First-principles data

| Crystal | Symmetry | System | Theory | Surface formation energy [J/m2] |
|---|---|---|---|---|
| Al1 Nb1 | No. 65 | (0 1 0) surface, 19.3 Å film | DFT-PBEsol | 1.90 |
| InGaAl2N4 | Cm | (010) surface, 8.1 Å film | PET-MAD-S 1.6+D3(BJ) (machine-learned potential) | 2.14 |